Computed values

* cubic Cs4SrU3O12 (space group #229): r²SCAN shifted to the HSE06 gap + spin-orbit coupling long-wavelength limit of the optical refractive index n_∞ 2.02, ion-clamped dielectric constant 4.08, index of refraction at 589 nm 2.08, reciprocal dispersive power 20, direct-transition absorption onset at α = 1 × 10⁴ cm⁻¹ 3.37 eV, calculated absorption threshold measured from the band-gap energy 0.27 eV
* trigonal CaPbCdCl6 (space group #163): r²SCAN+rVV10 shifted to the HSE06 gap long-wavelength limit of the optical refractive index n_∞ 1.87, ion-clamped dielectric constant 3.48, index of refraction at 589 nm 1.91, long-wavelength refractive-index anisotropy 0.019, birefringence Δn at 589 nm 0.020, reciprocal dispersive power 27
* ZrTiF6 (space group R-3m): r²SCAN+U shifted to the HSE06 gap long-wavelength limit of the optical refractive index n_∞ 1.64, ion-clamped dielectric constant 2.69, index of refraction at 589 nm 3.02, direct-transition absorption onset at α = 1 × 10⁴ cm⁻¹ 1.99 eV, calculated absorption threshold measured from the band-gap energy 0.13 eV, direct-transition absorption onset at α = 10 × 10⁴ cm⁻¹ 2.08 eV
* trigonal BiRu2O6 (space group #162): r²SCAN shifted to the HSE06 gap long-wavelength limit of the optical refractive index n_∞ 4.52, ion-clamped dielectric constant 20.4, index of refraction at 589 nm 2.19, long-wavelength refractive-index anisotropy 1.646, birefringence Δn at 589 nm 0.449, direct-transition absorption onset at α = 1 × 10⁴ cm⁻¹ 0.69 eV
* monoclinic Dy5Tc2O12 (space group #12): r²SCAN shifted to the HSE06 gap long-wavelength limit of the optical refractive index n_∞ 2.51, ion-clamped dielectric constant 6.30, index of refraction at 589 nm 2.08, long-wavelength refractive-index anisotropy 0.806, birefringence Δn at 589 nm 0.375, direct-transition absorption onset at α = 1 × 10⁴ cm⁻¹ 1.31 eV
* monoclinic Ca2ScUS6 (space group #14): r²SCAN shifted to the HSE06 gap long-wavelength limit of the optical refractive index n_∞ 2.49, ion-clamped dielectric constant 6.18, index of refraction at 589 nm 2.67, long-wavelength refractive-index anisotropy 0.038, birefringence Δn at 589 nm 0.058, direct-transition absorption onset at α = 1 × 10⁴ cm⁻¹ 3.02 eV
* monoclinic NaTl2VCl6 (space group #12): r²SCAN+U+rVV10 shifted to the HSE06 gap long-wavelength limit of the optical refractive index n_∞ 1.86, ion-clamped dielectric constant 3.47, index of refraction at 589 nm 1.91, long-wavelength refractive-index anisotropy 0.048, birefringence Δn at 589 nm 0.058, reciprocal dispersive power 26
* tetragonal NaCu2PSe4 (space group #121): r²SCAN shifted to the HSE06 gap long-wavelength limit of the optical refractive index n_∞ 2.71, ion-clamped dielectric constant 7.36, index of refraction at 589 nm 3.17, long-wavelength refractive-index anisotropy 0.018, birefringence Δn at 589 nm 0.071, direct-transition absorption onset at α = 1 × 10⁴ cm⁻¹ 2.22 eV
* tetragonal LiZnInF6 (space group #102): r²SCAN shifted to the HSE06 gap long-wavelength limit of the optical refractive index n_∞ 1.47, ion-clamped dielectric constant 2.17, index of refraction at 589 nm 1.48, long-wavelength refractive-index anisotropy 0.025, birefringence Δn at 589 nm 0.026, reciprocal dispersive power 86
* Ba2ScUS6 (space group P21/c): r²SCAN+rVV10 shifted to the HSE06 gap long-wavelength limit of the optical refractive index n_∞ 2.49, ion-clamped dielectric constant 6.18, index of refraction at 589 nm 2.69, long-wavelength refractive-index anisotropy 0.009, birefringence Δn at 589 nm 0.009, direct-transition absorption onset at α = 1 × 10⁴ cm⁻¹ 2.87 eV
* CsDy2Cu3S5 (space group Cmcm): r²SCAN shifted to the HSE06 gap long-wavelength limit of the optical refractive index n_∞ 2.57, ion-clamped dielectric constant 6.61, index of refraction at 589 nm 2.80, long-wavelength refractive-index anisotropy 0.056, birefringence Δn at 589 nm 0.090, direct-transition absorption onset at α = 1 × 10⁴ cm⁻¹ 2.76 eV
* Li2Tl3InBr6 (space group C2/m): r²SCAN+rVV10 shifted to the HSE06 gap long-wavelength limit of the optical refractive index n_∞ 2.20, ion-clamped dielectric constant 4.83, index of refraction at 589 nm 2.35, long-wavelength refractive-index anisotropy 0.046, birefringence Δn at 589 nm 0.069, direct-transition absorption onset at α = 1 × 10⁴ cm⁻¹ 2.49 eV
* Bi2FeTiO6 (space group P21/c): r²SCAN+U shifted to the HSE06 gap long-wavelength limit of the optical refractive index n_∞ 2.56, ion-clamped dielectric constant 6.56, index of refraction at 589 nm 2.73, long-wavelength refractive-index anisotropy 0.056, birefringence Δn at 589 nm 0.086, direct-transition absorption onset at α = 1 × 10⁴ cm⁻¹ 2.63 eV
* orthorhombic SrNiPaS3 (space group #63): r²SCAN shifted to the HSE06 gap long-wavelength limit of the optical refractive index n_∞ 3.59, ion-clamped dielectric constant 12.9, index of refraction at 589 nm 3.45, long-wavelength refractive-index anisotropy 0.877, birefringence Δn at 589 nm 1.843, direct-transition absorption onset at α = 1 × 10⁴ cm⁻¹ 0.69 eV
* monoclinic Rb5PaSe5 (space group #12): r²SCAN+rVV10 shifted to the HSE06 gap long-wavelength limit of the optical refractive index n_∞ 2.06, ion-clamped dielectric constant 4.24, index of refraction at 589 nm 2.25, long-wavelength refractive-index anisotropy 0.036, birefringence Δn at 589 nm 0.154, direct-transition absorption onset at α = 1 × 10⁴ cm⁻¹ 2.64 eV
* orthorhombic CsMnPO3F3 (space group #20): r²SCAN+U shifted to the HSE06 gap long-wavelength limit of the optical refractive index n_∞ 1.59, ion-clamped dielectric constant 2.54, index of refraction at 589 nm 1.62, long-wavelength refractive-index anisotropy 0.051, birefringence Δn at 589 nm 0.049, reciprocal dispersive power 25
* tetragonal Ba2Ca2BiSbSe (space group #107): r²SCAN+rVV10 shifted to the HSE06 gap long-wavelength limit of the optical refractive index n_∞ 3.02, ion-clamped dielectric constant 9.14, index of refraction at 589 nm 3.84, long-wavelength refractive-index anisotropy 0.167, birefringence Δn at 589 nm 0.066, direct-transition absorption onset at α = 1 × 10⁴ cm⁻¹ 1.04 eV
* GeF2 (space group P212121): r²SCAN+rVV10 shifted to the HSE06 gap long-wavelength limit of the optical refractive index n_∞ 1.74, ion-clamped dielectric constant 3.04, index of refraction at 589 nm 1.78, long-wavelength refractive-index anisotropy 0.056, birefringence Δn at 589 nm 0.066, reciprocal dispersive power 29
* orthorhombic PbYCuTe3 (space group #63): r²SCAN shifted to the HSE06 gap + spin-orbit coupling long-wavelength limit of the optical refractive index n_∞ 3.64, ion-clamped dielectric constant 13.2, index of refraction at 589 nm 4.40, long-wavelength refractive-index anisotropy 0.306, birefringence Δn at 589 nm 0.612, direct-transition absorption onset at α = 1 × 10⁴ cm⁻¹ 1.40 eV
* hexagonal Ga6(BO3)5F3 (space group #176): r²SCAN shifted to the HSE06 gap long-wavelength limit of the optical refractive index n_∞ 1.69, ion-clamped dielectric constant 2.85, index of refraction at 589 nm 1.70, long-wavelength refractive-index anisotropy 0.003, birefringence Δn at 589 nm 0.003, reciprocal dispersive power 75
* monoclinic C8H18S2Te (space group #15): r²SCAN+rVV10 shifted to the HSE06 gap long-wavelength limit of the optical refractive index n_∞ 1.85, ion-clamped dielectric constant 3.41, index of refraction at 589 nm 1.91, long-wavelength refractive-index anisotropy 0.236, birefringence Δn at 589 nm 0.298, reciprocal dispersive power 19
* hexagonal AlVO4 (space group #186): r²SCAN shifted to the HSE06 gap long-wavelength limit of the optical refractive index n_∞ 1.62, ion-clamped dielectric constant 2.63, index of refraction at 589 nm 1.66, long-wavelength refractive-index anisotropy 0.001, birefringence Δn at 589 nm 0.002, reciprocal dispersive power 23
* trigonal RbAlW2O8 (space group #164): r²SCAN shifted to the HSE06 gap long-wavelength limit of the optical refractive index n_∞ 1.76, ion-clamped dielectric constant 3.09, index of refraction at 589 nm 1.79, long-wavelength refractive-index anisotropy 0.043, birefringence Δn at 589 nm 0.045, reciprocal dispersive power 40
* orthorhombic Li8As2Po (space group #71): r²SCAN shifted to the HSE06 gap long-wavelength limit of the optical refractive index n_∞ 2.67, ion-clamped dielectric constant 7.14, index of refraction at 589 nm 2.97, long-wavelength refractive-index anisotropy 0.100, birefringence Δn at 589 nm 0.178, direct-transition absorption onset at α = 1 × 10⁴ cm⁻¹ 2.53 eV